compound  space group  experiment  theory  computed band gap Eg [eV]
tetragonal magnesium selenide  #136  MgSe (zincblende, F-43m): band gap 4.0 eV  r2SCANh  3.84
triclinic F₆HgV  #2  -  r2SCAN+rVV10  0.74
HeCs2SiF6  P-3m1  -  r2SCAN0  9.87
trigonal silver bismuth telluride  #156  AgBiTe2 (rocksalt (B1), Fm-3m): band gap 0.3 eV  HSE06  1.01
monoclinic CsHSO₄·H₂O  #4  -  HSE06  7.32
CuReN2  P63/mmc  -  HSE06  1.30
trigonal CaMn₂P₂  #164  -  r2SCAN+rVV10  0.07
tetragonal Co₂Ga₂La  #139  -  r²SCAN  0.00